First-principles data

Q: What does r2SCAN+rVV10 give for Cs<sub>3</sub>Sr<sub>2</sub>I<sub>2</sub>Cl<sub>5</sub> [I4/mmm, no. 139]?
A: The CBM effective mass is 0.38 m₀.

Task: estimate the r2SCAN+SOC result for Rh<sub>2</sub>CrSb [I4/mmm, no. 139].
Answer: magnetocrystalline anisotropy K 3.15 MJ/m³ and magnetic anisotropy energy (MAE) 1.2 meV per magnetic atom